Simulation summary

formula; symmetry; theory; cell parameter a [Å]; b-axis lattice constant [Å]; unit cell dimension c [Å]; crystal density [g/cc]; nearest-neighbor distance averaged over all atoms [Å]; cell angle beta (conventional cell) [degrees]
Sb2SeTe2; P2_1/m; PBE; 7.369; 4.251; 10.87; 5.793; 2.886; 103.4